First-principles data

formula	symmetry	functional	enthalpy of formation [eV atom⁻¹]
NbO10V3	Pm	HSE06+D3(BJ)	-2.34